At the B2GP-PLYP-D3(BJ)//ωB97X-D3(BJ) level, the gas-phase dissociative ionization e⁻ + c-C4F6 → C4F5 (SMILES F[C]1C(F)=C(F)C1(F)F) + F⁺ + 2 e⁻ (parent molecule: hexafluorocyclobutene) (remark: this method's mean absolute error is over its lab check's limit) shows a thermodynamic energy threshold E_thr at 0 K of 22.28 eV.
At the ωB97M-V//ωB97X-D3(BJ) level, the gas-phase ion-pair formation e⁻ + TaCl3(OiPr) → TaCl2(OiPr)⁺ + Cl⁻ + e⁻ (remark: not checked against measurements) shows a thermodynamic energy threshold E_thr at 0 K of 7.46 eV.
At the CCSD(T)//ωB97X-D3(BJ) level, the gas-phase ion-pair formation e⁻ + SeCl(OMe) → Se(OMe)⁺ + Cl⁻ + e⁻ (remark: not checked against measurements) shows a thermodynamic energy threshold E_thr at 0 K of 7.84 eV.
At the B2GP-PLYP-D3(BJ)//ωB97X-D3(BJ) level, the gas-phase dissociative electron attachment e⁻ + Ni(PMe3) → Ni⁻ + PMe3 (remark: not checked against measurements; the double hybrid and the other functionals disagree; a ground state's spin is unsure) shows a thermodynamic energy threshold E_thr at 0 K of 1.35 eV.
According to r2SCAN-D4//ωB97X-D3(BJ), the gas-phase dissociative ionization e⁻ + GaMe(OH)2 → Ga(OH)2⁺ + CH3 + 2 e⁻ (remark: not checked against measurements) has a thermodynamic energy threshold E_thr at 0 K of 10.87 eV.
According to r2SCAN-D4//ωB97X-D3(BJ), the gas-phase dissociative electron attachment e⁻ + MoCl(NMe2) → Mo(NMe2) + Cl⁻ (remark: not checked against measurements) has a thermodynamic energy threshold E_thr at 0 K of 1.04 eV.
At the ωB97M-V//ωB97X-D3(BJ) level, the gas-phase ion-pair formation e⁻ + BCl2(OSiH3) → BCl(OSiH3)⁺ + Cl⁻ + e⁻ (remark: not checked against measurements) shows a thermodynamic energy threshold E_thr at 0 K of 7.89 eV.
At the PBE0-D3(BJ)//ωB97X-D3(BJ) level, the gas-phase dissociative electron attachment e⁻ + SnH3(NEt2) → SnH2(NEt2) + H⁻ (remark: not checked against measurements) shows a thermodynamic energy threshold E_thr at 0 K of 2.27 eV.
At the r2SCAN-D4//ωB97X-D3(BJ) level, the gas-phase electron-impact dissociative ionization e + MoFCl2 → MoCl2⁺ + F + 2e (remark: not checked against measurements) shows a thermodynamic energy threshold E_thr at 0 K of 13.82 eV.
At the PBE0-D3(BJ)//ωB97X-D3(BJ) level, dissociative electron ionisation of isolated Ge(SH) (products: Ge⁺, SH, 2 e⁻) (remark: not checked against measurements) shows a thermodynamic energy threshold E_thr at 0 K of 11.21 eV.
At the PBE0-D3(BJ)//ωB97X-D3(BJ) level, the gas-phase ion-pair formation e⁻ + SiH3(NCO) → SiH3⁺ + NCO⁻ + e⁻ (remark: not checked against measurements) shows a thermodynamic energy threshold E_thr at 0 K of 9.66 eV.
At the ωB97M-V//ωB97X-D3(BJ) level, the gas-phase dissociative electron attachment e⁻ + MoO(acac)2 → MoO(acac) + acac⁻ (acac: acetylacetonato) (remark: not checked against measurements; a ground state's spin is unsure) shows a thermodynamic energy threshold E_thr at 0 K of 1.73 eV.
At the ωB97M-V//ωB97X-D3(BJ) level, the gas-phase ion-pair formation e⁻ + HfCl2(NH2)2 → HfCl(NH2)2⁺ + Cl⁻ + e⁻ (remark: not checked against measurements) shows a thermodynamic energy threshold E_thr at 0 K of 8.24 eV.
According to PBE0-D3(BJ)//ωB97X-D3(BJ), the gas-phase dissociative electron attachment e⁻ + Mo(O)MeCl → MoMeCl⁻ + O (remark: not checked against measurements) has a thermodynamic energy threshold E_thr at 0 K of 4.95 eV.
According to B2GP-PLYP-D3(BJ)//ωB97X-D3(BJ), the reaction FeCl(CO)2(g) + e⁻ → Fe(CO)2⁺(g) + Cl⁻(g) + e⁻ (remark: not checked against measurements; a ground state's spin is unsure; spin-contaminated) has a thermodynamic energy threshold E_thr at 0 K of 6.76 eV.
At the ωB97M-V//ωB97X-D3(BJ) level, the gas-phase ion-pair formation e⁻ + EtCpH → C5H5⁻ (SMILES [C]1=CC=CC1) + C2H5⁺ + e⁻ (parent molecule: 1-ethylcyclopentadiene) (remark: not checked against measurements) shows a thermodynamic energy threshold E_thr at 0 K of 11.29 eV.